Computed values

CoVO4 (C2/m, No. 12) / r2SCAN+U / single-axis rms displacement u_rms (Co, 298 K) 0.051 Å / single-axis rms displacement u_rms (V, 298 K) 0.056 Å / single-axis rms displacement u_rms (O, 298 K) 0.074 Å
skutterudite CeRu4As12 / DFT (r2SCAN) / single-axis rms displacement u_rms (Ce, 298 K) 0.110 Å / single-axis rms displacement u_rms (Ru, 298 K) 0.054 Å / single-axis rms displacement u_rms (As, 298 K) 0.064 Å
Cs3AuGe4 (Pmmn, No. 59) / DFT (r2SCAN) / single-axis rms displacement u_rms (Cs, 298 K) 0.194 Å / single-axis rms displacement u_rms (Au, 298 K) 0.141 Å / single-axis rms displacement u_rms (Ge, 298 K) 0.152 Å
Ba2Ni7F18 (P-1, No. 2) / r2SCAN+U / single-axis rms displacement u_rms (Ba, 298 K) 0.092 Å / single-axis rms displacement u_rms (Ni, 298 K) 0.077 Å / single-axis rms displacement u_rms (F, 298 K) 0.099 Å